Calculated properties

r2SCAN + SOC run on monoclinic AgGa5Te8 (C2), holes (remark: The undoped crystal's own electrons and holes change the coefficient by 10 μV/K or more up to 10¹⁸ per cm³ at 300 K, up to 10¹⁹ at 600 K and up to 10²⁰ at 900 K, and the second set's often at heavier doping and lower temperature too. Those values, of which some even have their sign reversed, hang on the gap, and on giving electrons and holes the same relaxation time. r2SCAN usually makes a gap too narrow. HSE06 gives these bands a gap of 0.56 eV) finished: Seebeck coefficient at 900 K and a carrier concentration of 1e+19 cm⁻³ = 4 μV K⁻¹
DFT-r2SCAN run on BiAlIrO6 (P-31c), 193Ir Mössbauer spectrum finished: nuclear quadrupole splitting of Ir = 1.00 mm/s, principal EFG component Vzz at the Ir site = 6.42 ×10²¹ V/m², quadrupole asymmetry parameter for iridium = 0.23
r2SCAN+U run on CaMnP4O12 (C2/c), at 300 K finished: lattice thermal diffusivity = 0.63 mm²/s, anharmonic linewidth/frequency (heat-capacity-weighted, %) = 3.6
DFT-r2SCAN run on La3Au2Zn (Cmmm), 197Au Mössbauer spectrum finished: nuclear quadrupole splitting of Au = -0.65 mm/s, principal EFG component Vzz at the Au site = -5.83 ×10²¹ V/m², quadrupole asymmetry parameter for gold = 0.57
DFT-r2SCAN run on tetragonal Ti2IrPt (P4/mmm), 193Ir Mössbauer spectrum finished: nuclear quadrupole splitting of Ir = 0.69 mm/s, principal EFG component Vzz at the Ir site = 4.44 ×10²¹ V/m², quadrupole asymmetry parameter for iridium = 0.00
DFT-r2SCAN run on tetragonal Y2ZrCo2 (P4/mbm) finished: Curie-Weiss temperature θCW = 207 K
r2SCAN+U run on tetragonal Cs2EuI4 (I4/mmm) finished: Curie-Weiss temperature θCW = -12 K
DFT-r2SCAN run on orthorhombic V6GaAl5 (Immm) finished: hull distance = 35 meV/atom
DFT-r2SCAN run on hexagonal Sc3Ir2Zn3 (P-62m), 193Ir Mössbauer spectrum finished: nuclear quadrupole splitting of Ir = 3.37 mm/s, principal EFG component Vzz at the Ir site = 21.8 ×10²¹ V/m², quadrupole asymmetry parameter for iridium = 0.00
DFT-r2SCAN run on monoclinic Ca2Ir2Al (C2/c), 193Ir Mössbauer spectrum finished: nuclear quadrupole splitting of Ir = -5.14 mm/s, principal EFG component Vzz at the Ir site = -33.0 ×10²¹ V/m², quadrupole asymmetry parameter for iridium = 0.24
r2SCAN+rVV10 run on Ba6AuP3 (P21/m) finished: principal EFG component Vzz at the Au site = 23.8 ×10²¹ V/m², quadrupole asymmetry parameter for gold = 0.99, unsigned quadrupole coupling constant (QCC) of Au = 315 MHz, maximum gold nuclear quadrupole resonance (NQR) frequency = 181 MHz
r2SCAN + SOC run on monoclinic Cr2P2O7 (C2/m) finished: orbital moment of Cr with magnetisation in the [−0.79 0 1] direction = -0.034 Bohr magnetons, orbital moment of Cr with magnetisation in the [0.59 0 1] direction = -0.011 Bohr magnetons
DFT-r2SCAN run on IrPt3 (R-3m) finished: principal EFG component Vzz at the Ir site = 1.73 ×10²¹ V/m², quadrupole asymmetry parameter for iridium = 0.00, unsigned quadrupole coupling constant (QCC) of Ir = 34.0 MHz, maximum iridium nuclear quadrupole resonance (NQR) frequency = 17.0 MHz
DFT-r2SCAN run on orthorhombic CsIrWO6 (Imma) finished: total spin moment M_spin with spin–orbit coupling (SOC) = 0.19 μB per formula unit
r2SCAN+rVV10 run on Ir(001)/AlF3(10−10) (rhombohedral trifluoride structure) stack finished: interface spacing = 1.92 Å
r2SCAN + SOC run on orthorhombic MnSn3Se4 (Cmmm) finished: MAE density = 0.028 MJ/m³, magnetocrystalline anisotropy (MCA) = 0.035 meV per magnetic atom